{"compound": "TaWN₂", "space_group": "P3m1", "system": "under biaxial strain of +0.8% in the (0001) plane", "method": "GGA-PBE", "strain normal to the (0001) plane [%]": -0.702}
{"compound": "TaMoS2Se2", "space_group": "P3m1", "system": "+3% biaxial strain in the (0001) plane", "method": "PBE+D3(BJ)", "strain normal to the (0001) plane [%]": -0.847}
{"compound": "K₂ClBr", "space_group": "R3̄m", "system": "under biaxial strain of -1.6% in the (0001) plane", "method": "GGA-PBE", "strain normal to the (0001) plane [%]": 1.520}
{"compound": "Cd2SeTe", "space_group": "P3m1", "system": "-1.5% biaxial strain in the (0001) plane", "method": "GGA-PBEsol", "strain normal to the (0001) plane [%]": 1.268}
{"compound": "SnGe₂", "space_group": "P6̄m2", "system": "under biaxial strain of +2% in the (0001) plane", "method": "GGA-PBE", "strain normal to the (0001) plane [%]": -0.630}
{"compound": "Ga₈Se₅S₃", "space_group": "P3m1", "system": "under biaxial strain of -3% in the (0001) plane", "method": "PBE+D3(BJ)", "strain normal to the (0001) plane [%]": 1.750}
{"compound": "Zn₂STe", "space_group": "R3m", "system": "under biaxial strain of -0.8% in the (0001) plane", "method": "GGA-PBEsol", "strain normal to the (0001) plane [%]": 0.500}
{"compound": "SnReSe₄", "space_group": "P6̄m2", "system": "under biaxial strain of +0.8% in the (0001) plane", "method": "rev-vdW-DF2", "strain normal to the (0001) plane [%]": -0.701}
{"compound": "2H-SnS₂", "system": "under biaxial strain of -0.8% in the (0001) plane", "method": "PBE+D3(BJ)", "strain normal to the (0001) plane [%]": 0.691}
{"compound": "Sc₃InAlN₅", "space_group": "R3m", "system": "under biaxial strain of +3.6% in the (0001) plane", "method": "LDA", "strain normal to the (0001) plane [%]": -1.809}
{"compound": "In₃Ga₂AsSb₄", "space_group": "R3m", "system": "under biaxial strain of -0.8% in the (0001) plane", "method": "GGA-PBEsol", "strain normal to the (0001) plane [%]": 0.472}
{"compound": "wurtzite ZnS", "space_group": "P6₃mc", "system": "under biaxial strain of +2% in the (0001) plane", "method": "GGA-PBE", "strain normal to the (0001) plane [%]": -1.116}